Computed values

compound; space group; case; theory; result
Zr2CoCuSn2 (100); #122; -; RPBE; ΔE_C (RPBE) 2.22 eV
Sr9Sn3O2; #164; H in an interstitial position; r2SCAN, against HSE06's band edges; formation energy of interstitial H⁺ with the Fermi level at the valence band maximum -0.84 eV